{"formula": "K7SrY2B15O30", "sg": "R32", "xc": "r2SCAN shifted to the HSE06 gap", "onset of direct absorption at 1 per μm [eV]": 6.90, "computed onset above band gap [eV]": 0.68, "onset of direct absorption at 10 per μm [eV]": 8.01, "direct absorption at 589 nm [per μm]": 0.00, "efficiency of an ideal solar cell 0.5 μm thick by direct absorption [%]": 0.0}
{"formula": "Rb₂NaZn₂H₅C₄O₁₄", "sg": "P2₁/c", "xc": "r2SCAN+rVV10 shifted to the HSE06 gap", "onset of direct absorption at 1 per μm [eV]": 7.22, "computed onset above band gap [eV]": 0.89, "onset of direct absorption at 10 per μm [eV]": 7.99, "direct absorption at 589 nm [per μm]": 0.00, "efficiency of an ideal solar cell 0.5 μm thick by direct absorption [%]": 0.0}
{"formula": "C₁₄H₁₅NO₆", "sg": "P1̄", "xc": "r2SCAN+rVV10 shifted to the HSE06 gap", "onset of direct absorption at 1 per μm [eV]": 3.44, "computed onset above band gap [eV]": 0.01, "onset of direct absorption at 10 per μm [eV]": 3.47, "direct absorption at 589 nm [per μm]": 0.00, "efficiency of an ideal solar cell 0.5 μm thick by direct absorption [%]": 1.4}
{"formula": "C14H11FN2OS", "sg": "P-1", "xc": "r2SCAN+rVV10 shifted to the HSE06 gap", "onset of direct absorption at 1 per μm [eV]": 3.49, "computed onset above band gap [eV]": 0.18, "onset of direct absorption at 10 per μm [eV]": 3.56, "direct absorption at 589 nm [per μm]": 0.00, "efficiency of an ideal solar cell 0.5 μm thick by direct absorption [%]": 1.3}
{"formula": "Ca4Se3S", "sg": "P4/mmm", "xc": "r2SCAN+rVV10 shifted to the HSE06 gap", "onset of direct absorption at 1 per μm [eV]": 3.93, "computed onset above band gap [eV]": 0.92, "onset of direct absorption at 10 per μm [eV]": 4.07, "direct absorption at 589 nm [per μm]": 0.00, "efficiency of an ideal solar cell 0.5 μm thick by direct absorption [%]": 0.4}
{"formula": "Al1 H6 K1 Mg1", "sg": "P312", "xc": "r2SCAN shifted to the HSE06 gap", "onset of direct absorption at 1 per μm [eV]": 5.22, "computed onset above band gap [eV]": 1.04, "onset of direct absorption at 10 per μm [eV]": 5.63, "direct absorption at 589 nm [per μm]": 0.00, "efficiency of an ideal solar cell 0.5 μm thick by direct absorption [%]": 0.0}
{"formula": "Cs2BaV2O7", "sg": "R-3m", "xc": "r2SCAN shifted to the HSE06 gap", "onset of direct absorption at 1 per μm [eV]": 5.24, "computed onset above band gap [eV]": 0.15, "onset of direct absorption at 10 per μm [eV]": 5.28, "direct absorption at 589 nm [per μm]": 0.00, "efficiency of an ideal solar cell 0.5 μm thick by direct absorption [%]": 0.0}
{"formula": "Cs2 F6 K1 Pd1", "sg": "I4/mmm", "xc": "r2SCAN shifted to the HSE06 gap", "onset of direct absorption at 1 per μm [eV]": 3.45, "computed onset above band gap [eV]": 0.53, "onset of direct absorption at 10 per μm [eV]": 6.05, "direct absorption at 589 nm [per μm]": 0.00, "efficiency of an ideal solar cell 0.5 μm thick by direct absorption [%]": 1.0}
{"formula": "Bi10 O24 Se3", "sg": "C2", "xc": "r2SCAN shifted to the HSE06 gap", "onset of direct absorption at 1 per μm [eV]": 4.20, "computed onset above band gap [eV]": 0.29, "onset of direct absorption at 10 per μm [eV]": 4.75, "direct absorption at 589 nm [per μm]": 0.00, "efficiency of an ideal solar cell 0.5 μm thick by direct absorption [%]": 0.0}
{"formula": "PbAl2Se2S2", "sg": "Cccm", "xc": "r2SCAN+rVV10 shifted to the HSE06 gap", "onset of direct absorption at 1 per μm [eV]": 3.33, "computed onset above band gap [eV]": 0.31, "onset of direct absorption at 10 per μm [eV]": 3.43, "direct absorption at 589 nm [per μm]": 0.00, "efficiency of an ideal solar cell 0.5 μm thick by direct absorption [%]": 2.2}
{"formula": "Cd₂(C₄O₄)(OH)₂", "sg": "Pbca", "xc": "r2SCAN+rVV10 shifted to the HSE06 gap", "onset of direct absorption at 1 per μm [eV]": 4.12, "computed onset above band gap [eV]": 0.58, "onset of direct absorption at 10 per μm [eV]": 4.53, "direct absorption at 589 nm [per μm]": 0.00, "efficiency of an ideal solar cell 0.5 μm thick by direct absorption [%]": 0.0}
{"formula": "Ba1 Na1 O9 P3", "sg": "P2₁2₁2₁", "xc": "r2SCAN shifted to the HSE06 gap", "onset of direct absorption at 1 per μm [eV]": 8.22, "computed onset above band gap [eV]": 0.77, "onset of direct absorption at 10 per μm [eV]": 9.08, "direct absorption at 589 nm [per μm]": 0.00, "efficiency of an ideal solar cell 0.5 μm thick by direct absorption [%]": 0.0}
{"formula": "Hf2ON2", "sg": "P1", "xc": "r2SCAN shifted to the HSE06 gap", "onset of direct absorption at 1 per μm [eV]": 3.77, "computed onset above band gap [eV]": 0.62, "onset of direct absorption at 10 per μm [eV]": 4.20, "direct absorption at 589 nm [per μm]": 0.00, "efficiency of an ideal solar cell 0.5 μm thick by direct absorption [%]": 1.0}
{"formula": "MgTaNbO6", "sg": "P-31c", "xc": "r2SCAN shifted to the HSE06 gap", "onset of direct absorption at 1 per μm [eV]": 5.07, "computed onset above band gap [eV]": 0.27, "onset of direct absorption at 10 per μm [eV]": 5.14, "direct absorption at 589 nm [per μm]": 0.00, "efficiency of an ideal solar cell 0.5 μm thick by direct absorption [%]": 0.0}
{"formula": "B1 Cs3 F6", "sg": "Cmc2₁", "xc": "r2SCAN shifted to the HSE06 gap", "onset of direct absorption at 1 per μm [eV]": 6.97, "computed onset above band gap [eV]": 0.22, "onset of direct absorption at 10 per μm [eV]": 8.45, "direct absorption at 589 nm [per μm]": 0.00, "efficiency of an ideal solar cell 0.5 μm thick by direct absorption [%]": 0.0}
{"formula": "Li(NH3)2NH2", "sg": "C2221", "xc": "r2SCAN+rVV10 shifted to the HSE06 gap", "onset of direct absorption at 1 per μm [eV]": 4.50, "computed onset above band gap [eV]": 0.31, "onset of direct absorption at 10 per μm [eV]": 6.10, "direct absorption at 589 nm [per μm]": 0.00, "efficiency of an ideal solar cell 0.5 μm thick by direct absorption [%]": 0.0}